DFT results

formula & space group & method & ΔE_f [eV per atom] \\
\hline
cubic AgCs2F6Lu & #225 & DFT (r2SCAN) & -3.22 \\